Simulation summary

compound & space group & case & theory & remark & result \\
\hline
NaLiSn$_2$F$_6$ & R3 & - & DFT (PBEsol) & - & static dielectric constant 8.9 \\
TiSiO4 & I-4 & - & rMS-RPBEl & - & formation energy -2.81 eV/atom \\
TiHfGe & P4/nmm & - & DFT (r2SCAN) & - & Drude plasma energy (mean over directions) 3.777 eV; Drude plasma energy (in the basal plane) 4.382 eV; Drude plasma energy (along c) 2.094 eV; resistivity times mean free path, ρλ (mean over directions) 14.20 10⁻¹⁶ Ω m²; resistivity times mean free path, ρλ (in the basal plane) 10.78 10⁻¹⁶ Ω m²; resistivity times mean free path, ρλ (along c) 38.84 10⁻¹⁶ Ω m² \\
Mg$_4$STe$_3$ & P3m1 & - & hybrid DFT (HSE06) & - & volume 30.7 Å³/atom \\
Sc3NbN4 & Cmmm & - & r2SCAN+SOC & - & density of states within about 0.2 eV of the Fermi level 0.235 states/eV per atom \\
CrCu5 & Cmmm & - & SOGGA & not the ground state & density of states within about 0.2 eV of the Fermi level 0.497 states/eV per atom; spin polarisation near the Fermi level 5.81 %; largest spin moment on one atom 3.093 μB \\
CaAuCu & Imm2 & - & DFT (r2SCAN) & - & volume 20.2 Å³/atom \\
ZrNiSi & P4/nmm & - & HISS+SOC & - & calculated band gap 0.00 eV \\
W$_2$TiC$_2$Si & Cm & - & DFT-LDA & - & density of states within about 0.2 eV of the Fermi level 0.342 states/eV per atom \\
Hg5S2Se3 & Imm2 & - & DFT (r2SCAN) & - & lowest optical phonon at the zone centre (negative if imaginary) 15.04 cm⁻¹ \\
SrCaAuAs & F-43m & - & hybrid DFT (HSE06) & - & volume 25.9 Å³/atom \\
LiLa$_2$AuO$_2$Se$_2$ & P$\bar{4}$m2 & +1.6% (001) biaxial strain & TM & - & calculated band gap 1.40 eV \\